First-principles data

Formula	Symmetry	Case	Functional	Result
chalcopyrite As2BeSi	-	put: acceptor, on: cation, density: saturated, kelvin: 300, level: hse06-edges	py-sc-fermi, on r2SCAN's energies with HSE06's band edges	common logarithm of the number of mobile holes per cubic centimetre at 300 K 16.8; common logarithm of the number of dissolved acceptor impurity atoms per cubic centimetre 17.9; Fermi level position above the valence band edge at 300 K 0.16 eV
As4BeCdGe2	Pc	put: acceptor, on: cation, density: saturated, kelvin: 300, level: hse06-edges	py-sc-fermi, on r2SCAN's energies with HSE06's band edges	common logarithm of the number of mobile holes per cubic centimetre at 300 K 18.6; Fermi level position above the valence band edge at 300 K 0.02 eV